Simulation summary

[PBE+D3(BJ)] ordered SnS1.5Se0.5 [No. 8], atomically thin sheet, 2L (remark: doubtful): ionization energy = 6.13 eV
[DFT (PBEsol)] ordered Ge0.5Si0.5O2 [No. 31], (100) facet, t_film = 7.0 Å: ionization energy = 6.94 eV
[DFT (PBEsol)] Ga3As2Sb [No. 5], (100) facet, t_film = 18.5 Å: ionization energy = 4.72 eV
[PBE+D4] CaSO4 [No. 216], (110) facet, t_film = 12.0 Å: ionization energy = 7.31 eV
[PBE0@PBE] β-NaFeO2-type MgSiN2, (100) facet, t_film = 13.2 Å: ionization energy = 6.13 eV
[HSE06@PBE] ordered Mg0.5Zn0.5O, (110)-oriented slab, around 8 Å thick, {100} surface in the parent cubic setting: ionization energy = 5.87 eV
[PBE+D2] ordered AlP0.5As0.5 [No. 156], (11-20) facet, t_film = 9.9 Å: ionization energy = 5.55 eV
[HSE06@PBE] BeZnO2 [No. 122], (110) facet, t_film = 4.6 Å: ionization energy = 7.66 eV